A sodium-on-magnesium substitution in Pb2MgO5 (Cmcm, No. 63) was studied in the study of a defect (r2SCAN, against HSE06's band edges), where its defect formation energy at mid-gap under the most favorable growth conditions equals 0.43 eV and its mid-gap defect formation energy minimised over sites and allowed chemical potentials equals 0.43 eV.

Nitrogen at an interstitial site in Sr4Bi2O (I4mm, No. 107) was studied in the study of a defect (r2SCAN+rVV10, against HSE06's band edges), where its defect formation energy at mid-gap under the most favorable growth conditions equals 2.10 eV and its interstitial formation energy at mid-gap (elemental reference) equals 1.07 eV.

Within the study of a defect (r2SCAN, against HSE06's band edges, with one trapped carrier's self-interaction removed), lithium at an interstitial site in barium tetragermanate-type BaSi4O9 (P321, No. 150) is found to have a defect formation energy at mid-gap under the most favorable growth conditions of -0.08 eV and an interstitial formation energy at mid-gap (elemental reference) of -1.50 eV.

Beryllium at an interstitial site in Ba2Y2O5 (C2/m, No. 12) was studied in the study of a defect (r2SCAN, against HSE06's band edges), where its defect formation energy at mid-gap under the most favorable growth conditions equals -0.94 eV and its interstitial formation energy at mid-gap (elemental reference) equals -1.78 eV.

Within the study of a defect (r2SCAN, against HSE06's band edges), sodium at an interstitial site in triclinic tungsten(VI) oxide (P-1, No. 2) is found to have a defect formation energy at mid-gap under the most favorable growth conditions of -1.19 eV and a mid-gap formation enthalpy ΔHf of the Na interstitial (Δμ_Na = 0 relative to the element) of -3.87 eV.

Interstitial O in Ba3Y2O6 (I4/mmm) was studied in the study of a defect (r2SCAN, against HSE06's band edges), where its defect formation energy at mid-gap under the most favorable growth conditions equals -1.08 eV and its interstitial formation energy at mid-gap (elemental reference) equals -2.18 eV.

Within the study of a defect (r2SCAN+rVV10, against HSE06's band edges, with one trapped carrier's self-interaction removed), a boron-on-carbon substitution in magnesite (magnesium carbonate) (R-3c, No. 167) is found to have a defect formation energy at mid-gap under the most favorable growth conditions of -0.12 eV.

Within the study of a defect (r2SCAN+rVV10, against HSE06's band edges), lithium at an interstitial site in Bi4SiSe7 (P-3m1, No. 164) is found to have a defect formation energy at mid-gap under the most favorable growth conditions of 0.01 eV and an interstitial formation energy at mid-gap (elemental reference) of -1.84 eV.